Calculated properties

ordered Mg0.25Cd0.25Zn0.5Te in Pm, #6
functional: LDA
remark: doubtful: it includes the strain energy of another functional's geometry
E_f: -0.47 eV per atom

ordered Al0.625Ga0.375N in P-4, #81, -1.2% biaxial strain in the (100) plane
functional: PET-OMat-S (machine-learned potential)
mean atomic volume: 10.9 Å³/atom